First-principles data

AsSeCl in P3m1, +1.5% biaxial strain in the (0001) plane | revM11 | calculated min. direct gap 5.906 eV
HfSeH2 in R-3m, #166 | r2SCAN+D3(BJ) | calculated min. direct gap 1.172 eV
InHg2CuSe4 in I-4, #82, ε_biax = -0.5% in the (001) plane | HISS | calculated min. direct gap 0.729 eV | energy relative to the unstrained structure 0.307 meV/atom | ⟨σ∥⟩ (tension positive) -0.334 GPa
LaNa2SbTe4 in P2/m, #10 | HSE06 hybrid DFT | calculated min. direct gap 1.768 eV
ordered Sn0.5Si0.5O2 in I-4, #82 | DFT-LDA | calculated min. direct gap 3.467 eV
Al2InNAs2 in Imm2, #44, -2.25% (100) biaxial strain, out-of-plane dimension fixed | r2SCAN+SOC | calculated min. direct gap 0.771 eV
Ag2In2SeS3 in C2, +1.5% biaxial strain in the (001) plane, other dimensions held | HSE12 | calculated min. direct gap 1.700 eV | energy relative to the unstrained structure 4.160 meV/atom | ⟨σ∥⟩ (tension positive) 1.685 GPa
Ta2Ba3O8 in R-3m, #166 | DFT-LDA | calculated min. direct gap 4.394 eV
TlZnCsF4 in I4mm, #107 | HSE06 hybrid DFT | calculated min. direct gap 5.738 eV
SiGeO4 in I41/a | DFT-LDA (remark: doubtful: it relaxed to a cell whose proportions differ from the given one's by over 8%) | calculated min. direct gap 3.342 eV
ZnHgBeS3 in Imm2, #44, +1.5% (100) biaxial strain, out-of-plane dimension fixed | r2SCAN+D4 | calculated min. direct gap 1.592 eV
SnPb3Te4 in R-3m, #166 | TPSSh | calculated min. direct gap 0.968 eV
Zr2CaSeO8 in Cmmm, #65, lattice fixed to that of CaZr2TeO8 | HISS | calculated min. direct gap 4.234 eV
NaRb2TlF6 in R-3, -0.75% biaxial strain in the (0001) plane | DD-r2SCANH | calculated min. direct gap 8.987 eV
IrSbS in Pca21, #29 | r2SCAN meta-GGA | calculated min. direct gap 1.855 eV
tetragonal GeS2 in I-42d | HSE06+D3(BJ) | calculated min. direct gap 3.931 eV
Zn2CdS3 in I-4m2, #119, ε_biax = +1.5% in the (001) plane | DSH | calculated min. direct gap 3.229 eV
Bi2SrO4 in C2/m, #12 | DFT-LDA | calculated min. direct gap 2.697 eV
GaRhTiMg in F-43m, #216 | DD-r2SCANH | calculated min. direct gap 1.661 eV
aluminum monoxycarbide (Al2CO) in P-4m2, #115, ε_biax = -2% in the (001) plane | RS-DDH | calculated min. direct gap 2.371 eV
Cd4Mg2Se5Te in P3m1, #156 | evGW0@r2SCAN | calculated min. direct gap 1.522 eV
YBaSe2F in P4/mmm, #123 | HSE06 hybrid DFT | calculated min. direct gap 2.701 eV | harmonic mean of the directional hole effective masses 0.440 m_e
tristrontium silicate (Sr3SiO5) in P-43m, #215 | HSE06 hybrid DFT | calculated min. direct gap 4.521 eV
ordered InSe0.25S0.75 in Cm, #8, ε_biax = -0.5% in the (100) plane | rVV10 | calculated min. direct gap 0.320 eV